Q: What does r2SCAN meta-GGA give for an N atom (bonded to 1 Ta at 1.97 Å and 2 Hf at 2.02 to 2.08 Å; 0.2 Å from the defect's centre; 1.9 Å into the monoclinic HfO2(001) from the electrode's outer plane) at an O vacancy (2.0 Å into the monoclinic HfO2(001) from the electrode's outer plane) in a stack of TaN(001)/m-HfO2(001)/TaN(001) stack (remark: one small model of the interface; the stack has a lower, rebuilt form; atoms move off their sites)?
A: The Bader charge of N (ground state) is -1.71 e and the gain of electrons on the atom with a core hole (in the bands within about 1 eV of the Fermi level) is -0.01.

Task: estimate the r2SCAN+rVV10 result for Pca2₁ Hf0.25Zr0.75O2 with 6.25% Mg on cation sites, compensated by vacancies on 3.12% of O sites (stress-free, one SQS (Zr23Hf7Mg2O62), homogeneous switching, polar layers become spacers and spacers become polar) (remark: not checked against measurements).
Answer: switching barrier 46.0 meV per formula unit, energy of the reversed state relative to the start, with the dopants left in place 37.0 meV per formula unit and spontaneous polarization (half the charge switched along c) 44.8 μC/cm²

Task: estimate the DFT (PBEsol) result for the solute Al on the (111) surface of Ir (Fm-3m) (unreconstructed, with the B step (close-packed, with a triangular microfacet), on the vicinal (332) surface with terraces 12.5 Å wide, one Al per 8.1 Å of step, with Al as an adatom on the terrace, in an fcc hollow).
Answer: height above the unrelaxed terrace 1.85 Å and shortest Al-Ir distance 2.46 Å

Q: What does r2SCAN ΔSCF give for an O atom (neighbours Ga at 1.87 Å (which has 4 O), Ga at 1.89 Å (4 O), Ga at 2.15 Å (5 O)) in amorphous Ga-Zn mixed oxide with a molar Ga-to-Zn ratio of 2:1 (pristine structure from quench run 5) (remark: not checked against measurements; a learned potential made the glass)?
A: The core-level O 1s binding-energy shift (relative to its element's mean in the defect-free film) is -0.11 eV.